DFT results

Formula  Space group  System  Theory  net spin moment [μB/atom]
In<sub>2</sub>RuAlO<sub>6</sub> (indium ruthenium aluminum oxide)  R-3, rhombohedral  cell parameters taken from Bi<sub>2</sub>RuAlO<sub>6</sub>  rSCAN  0.10
CuNi2IO6  R3  -  GGA-PBEsol  0.20
LaIrSbO<sub>6</sub>  P312, trigonal  -  LAK  0.11
Nb<sub>2</sub>MnSe<sub>4</sub> (niobium manganese selenide)  C2/m, monoclinic  (110)-layered antiferromagnetic order  GGA-PBEsol  0.00
Ba<sub>2</sub>UMnS<sub>6</sub> (barium uranium manganese sulfide)  Fm-3m, cubic  -  MGGAC  0.50
SrYFe<sub>2</sub>O<sub>5</sub> (strontium yttrium iron oxide)  P4/mmm, tetragonal  -  LDA  0.73
Co₃NaO₂F₆  P2₁/c  -  r²SCAN  0.00
BaVCoP<sub>2</sub> (barium vanadium cobalt phosphide)  I-4m2, tetragonal  3 GPa  GGA-PBEsol  0.08